DFT results

Within PBEsol on HSE06 geometries, the Hf_Zr–N_O pair in monoclinic zirconium oxide (P21/c) (charge +2, spin 1/2, on the O site with 3 Zr at a mean 2.09 Å, about C1 symmetry, nucleus: O with 3 Zr at 2.07 to 2.17 Å, 2.63 Å from the atom with the most spin) is found to have an isotropic hyperfine interaction with the oxygen-17 nucleus of -3.56 MHz, an anisotropic ¹⁷O hyperfine coupling constant b (A∥ = a + 2b) of -5.95 MHz, an eQV_zz/h at the ¹⁷O nucleus of 0.44 MHz and a Voronoi atomic spin population ρ of 0.040 electrons.
Within ωB97M-V/C-PCM//B3LYP-D4, the aqueous cleavage of the Si-Ge bond of SiH2(GeH3)-GeH3 (a cluster model of SiGe) by HF with H3O⁺ (3 further explicit waters, etchant at 1 mol/L, its parts already together, an alternative to the lowest path found, associative path) (remark: this method missed its lab check; rough, as a constrained structure stands in for a saddle; ωB97M-V's barriers for Ge and SiGe are far above those from measured etch rates) is found to have an overall free-energy barrier ΔG‡ (25 °C, largest climb from the reactants or any earlier minimum) of 173.6 kJ/mol.
Within r²SCAN+rVV10, a Hf atom (bonded to 4 Cl, and to F of the surface) of intact adsorbed HfCl4 on F-covered anatase TiO2(101) surface with 5.2 nm⁻² terminal and 5.2 nm⁻² bridging F (surface coverage 0.86 nm⁻²) is found to have a min. Hf-Cl bond distance of 2.30 Å, a largest bond length d(Hf–Cl) of 2.33 Å, an interatomic distance of the Hf-F bond (adsorbate to substrate) of 2.37 Å and a perpendicular height above the outermost heavy atom of the adsorbate-free substrate of 2.3 Å.
Within optB88-vdW//rev-vdW-DF2, the reaction Mo(PF3)4* → Mo(PF3)3* + PF3* on Mo/N-terminated β-Mo2N(001) (remark: the same calculation in rev-vdW-DF2 missed its lab check) is found to have an activation energy from the adsorbed reactant of 0.08 eV.
Within PBEsol on r²SCAN geometries, In on Ta's site in amorphous Ta4N (mean over sites) (remark: not checked against measurements; a learned potential made the glass) is found to have a substitution energy with bulk In and bulk Ta as reference states of 1.60 eV.
perovskite BaZrO3:Zn (1 Zn_Ba per 8 f.u.) (zero stress, P1, pseudocubic a ≤ b ≤ c, monodomain, 0 K, clamped) was studied in r²SCAN+rVV10 with PBEsol's Born charges and ε∞ (remark: not checked against measurements; the cell is polar, so this may be a frozen ferroelectric's response), where its effective dielectric constant along the a axis over a ±1 MV/cm field range equals 34.5, its ΔP_a at E = 1 MV/cm (stiffer polarity) equals 2.95 μC cm⁻², its volumetric energy density on charging to 1 MV cm⁻¹ in the dielectrically stiffer sense along a equals 1.46 J/cm³, its polarization change ΔP along a under 1 MV/cm applied in the dielectrically softer sense equals 2.98 μC cm⁻² and its stored energy density at 1 MV/cm along a (softer field polarity) equals 1.50 J/cm³.
zinc-blende SiC (3C, F-43m) with 3.12% V substitution on the C sublattice (1.5×10²¹ dopants/cm³) (periodic impurity array (q = 0), undoped r2SCAN latt. params., site sym. 3m, w/o SOC) was studied in LAK on r²SCAN geometries (remark: not checked against measurements; the valence band edge is ill-defined), where its centroid of the majority-spin V d resonance in the conduction band, measured from the valence band maximum equals 4.20 eV, its lower edge of the majority-spin V d band in the conduction band relative to the VBM equals 3.56 eV, its E_top − E_VBM of the majority-spin V d resonance in the conduction band equals 4.74 eV, its fractional occupation of the majority-spin V d level in the CB equals 0.0 % and its localisation on the V atom of the majority-spin V d band in the conduction band equals 32 %.
Within r²SCAN+rVV10//rev-vdW-DF2, atomic Cl adsorbed on Si-terminated CoSi2(111) precovered with 6.3 I per nm² (1.12 nm² cell) (remark: the same calculation in rev-vdW-DF2 missed its lab check on clean surfaces; the layer has a lower arrangement that the search missed) is found to have a ΔE_ads (negative for stable adsorption) of -3.20 eV and a ΔE_ads relative to the clean surface (positive = weaker adsorption) of 0.17 eV.
Within DFT (r2SCAN), niobium(IV) carbide (Fm-3m) (under [110] uniaxial tensile stress) (remark: past the first instability in r2SCAN) is found to have a Nb-C bond length (most elongated bond of this type) under a tensile strain of 40% of 2.649 Å, a Nb-C bond length (most elongated bond of this type) under a tensile strain of 42.5% of 2.681 Å and a Nb-C bond length (most elongated bond of this type) under a tensile strain of 45% of 2.711 Å.
Within DFT (PBEsol), RP Sr4Sn3O10 (σ = 0, P21/c, ideal-RP-cell axes a ≤ b, monodomain, 0 K, clamped (fixed-strain) response) (remark: the Ruddlesden-Popper cell can't hold tilts that may lower it) is found to have an ε_a(0) of 17.7, a b-axis static k value of 17.7 and a static ε_r along c of 14.3.
AlN(0001), with OH on three in four of the top Al atoms and H2O on the rest, after adsorbing 1.0 HCl per nm² (1.00 nm² cell) was studied in r²SCAN+rVV10 (remark: a rebuilt layer, which a real surface needn't reach; from a provisional projection; the polar slab has an unscreened field; the starting surface has a lower form), where its average ICOHP of the Cl-Al bonds for added Cl coordinated to 1 Al equals -7.15 eV and its mean chlorine–aluminum bond order (ICOBI) for added chlorine bound to 1 Al equals 0.84.
the reaction Co(CH3CH(CH3)NCHCNCH(CH3)CH3)* → Co* + CH3CH(CH3)NCHCNCH(CH3)CH3* on Co/Si-terminated CoSi(100) precovered with 12.8 Si per nm² (slab area 1.56 × 10⁻¹⁴ cm² per cell) was studied in optB88-vdW//rev-vdW-DF2 (remark: the same calculation in rev-vdW-DF2 missed its lab check on clean surfaces' barriers; the surface itself rearranges; the path may rise further; only an estimate, as no saddle converged), where its activation energy from the adsorbed reactant equals 1.21 eV.
Pca2_1 ZrO2:(La,Sc) with 3.12% La and 3.12% Sc on the cation sublattice and 1.56% charge-compensating V_O on the O sublattice (fully relaxed, single Zr30LaScO63 SQS) was studied in DFT (PBEsol) (remark: not checked against measurements), where its K_VRH equals 197 GPa and its VRH shear modulus equals 96 GPa.
An O atom (neighbours In at 2.12 Å (which has 6 O), In at 2.18 Å (6 O), In at 2.20 Å (6 O), In at 2.30 Å (6 O)) in amorphous In-Ga-Zn oxide (In:Ga:Zn = 10:1:1) (defect-free, quenched sample 7, 1 eV broadening, energy scale calibrated to ZnO's measured peak) was studied in r²SCAN with a full core hole (remark: not checked against measurements; a learned potential made the glass), where its σ_peak (O K-edge absorption, 1st of 3 peaks) equals 1.21 Mb, its O K-edge XANES peak height (absolute cross section, 2nd of 3 peaks) equals 0.89 Mb and its oxygen K-edge X-ray absorption cross section at peak 3 of 3 equals 0.32 Mb.
Within RPBE, F diffusion in the fcc Cu matrix, away from grain boundaries (remark: the same calculation in r2SCAN missed its lab check) is found to have a Q = E_f + E_m (E_f = 0 if no defect must form) of 1.04 eV.
The Hf_Si–Cu_i pair in α-quartz silicon(IV) oxide (P3221) (charge +2, spin 1/2, about C1 symmetry, nucleus: Cu with 4 O at 1.89 to 2.24 Å, part of the defect and with the most spin) was studied in PBEsol on HSE06 geometries (remark: transition-metal guests' couplings missed their lab check; much of the isotropic part may be the PAW potential's error; the orbital term is left out, and may be large), where its Fermi contact contribution to the ⁶³Cu hyperfine coupling equals 82.3 MHz.
Within r²SCAN+rVV10, the band of the antisymmetric deformation of CH3 bonded to C (4 modes per cell) at the reacting site after the step Ru(dmbd)(CO)3 → Ru(dmbd)(CO)2* + CO* (dmbd = 2,3-dimethylbutadiene) on pristine W(110) (computational cell 1.1 nm² in area) (remark: such values missed their lab check in r2SCAN+rVV10; the product may have lower forms) is found to have an ω_harm (lowest mode of the band) of 1455 cm⁻¹ and a harmonic wave number of the uppermost mode in the band of 1487 cm⁻¹.
Within DFT (r2SCAN), an O atom (bonded to 2 In, 1 Ga and 1 Zn; 3.49 Å from the defect) at an O vacancy with one H 2.3 Å away (charge -1; as H on metal; the missing O was bonded to 2 In and 2 Ga; the metals nearest to the vacant site are In at 1.8 Å, Ga at 2.2 Å, In at 2.4 Å, Ga at 2.4 Å and In at 2.8 Å) in a-In–Ga–Zn–O with cation ratio In:Ga:Zn = 3:2:1 (remark: not checked against measurements; a learned potential made the glass; metals trap two of the electrons, and in HSE06 such forms are almost never as stable as charge +1; without the cell's charged background, about 0.2 eV higher per unit of positive charge; with the core hole its sign may differ) is found to have an initial-state chemical shift of the O 1s binding energy from its mean in the defect-free film of 0.08 eV and a ΔE_B(O 1s, initial state) with respect to the same site in the defect-free cell of -0.31 eV.
Within rev-vdW-DF2, the reaction CH2CHCH2* → CH2CHCH* + H* on Ni-terminated δ-Ni2Si(100) (axes b < a < c) precovered with 5.7 SiCl per nm² (1.05 nm² cell) (remark: the layer rearranges into a higher form than its reference, and a lower one may exist) is found to have a d_TS(C-H), breaking bond of 1.87 Å, a ν‡ (magnitude of the imaginary frequency, fixed slab) of 657 cm⁻¹, a q_Bader(ads) at the TS of -0.24 e and a ZPE correction to the forward barrier of -0.15 eV.
Within r²SCAN-D4//ωB97X-D3(BJ), the gas-phase addition Mo((CH3)3CN)2(N(CH3)2)2 + N2H4 → Mo((CH3)3CNH)((CH3)3CN)(N(CH3)2)2(NH2NH) (remark: not checked against measurements) is found to have a H(products) − H(reactants) at 298 K of 4.5 kJ/mol.
one carbon atom introduced into the amorphous Ti42C17N41 structure (in one cell, at the highest saddle of the easiest endless path, with nearby atoms N 2.03, Ti 2.05, Ti 2.08, Ti 2.10, Ti 2.21, N 2.27, Ti 2.30 Å away, without zero-point energy) was studied in PBEsol on rescaled r²SCAN geometries (remark: not checked against measurements; the glass itself settled at a site, which makes this unsure; a most stable site has a host atom moved to another place, and a lower one may have been missed; an unconverged hop may be higher; exchange with the host's own atoms wasn't searched, and may be easier; for H in metallic glasses such barriers are mostly above the measured ones; a learned potential made the glass), where its E_a,diff equals 3.56 eV.
Within transition-state theory on PBEsol with r²SCAN+rVV10's prefactor, a single Pd adatom at an A step (with a square microfacet) of Ag(111) (remark: the same calculation in r2SCAN+rVV10 missed its lab check on barriers; only a scale, as the barrier is under 3 kT) is found to have a k_terrace per path for hopping (T = 25 °C) of 1.3e+11 s⁻¹, a k_terrace per path for hopping (T = 100 °C) of 2.2e+11 s⁻¹, a k_terrace per path for hopping (T = 250 °C) of 4.1e+11 s⁻¹ and a k_terrace per path for hopping (T = 400 °C) of 5.9e+11 s⁻¹.
Within ωB97X-D3(BJ), gaseous Sc(allyl)3⁻ (doublet, anion of: tris(allyl)scandium) is found to have a zero point energy (ZPE) of 5.547 eV.
H interstitial near the 4H-SiC(11-20)/nitrided SiO2 interface (1.4 Å into the amorphous SiO2 from interface 1, bonded to 1 N at charge +1, bonded to 1 Si at charge -1, Fermi level at the VBM of 4H-SiC, against H2 molecules) was studied in DFT (r2SCAN) (remark: one site in one model; the H stays a proton, with its electrons on the stack's own atoms; not checked against measurements), where its E^f (q = 0) equals 1.96 eV.